First-principles data

Calculations on Ti_Zr in ordered Hf₀.₅Zr₀.₅O₂ [P2₁] (an ordered alloy) with hybrid DFT (HSE06) (remark: less sure for a partly filled d or f shell; the carriers may be the host's own; a charge may not be stable; the host's gap may be too narrow; this method missed its lab check) yield a (+2/0) transition level above the valence band of 1.00 eV and a (+2/0) transition level below the conduction band of 4.75 eV. With DFT (r2SCAN), we obtain for B at the fcc Ir Σ9 (114)[11̄0] symmetric tilt GB (most stable site, one solute atom per 1.25 nm²) a r_min(B–Ir) measured from the solute of 2.07 Å, a Bader charge of the B solute of 0.41 e and an atomic volume of the B solute (Voronoi) of 10.2 Å3.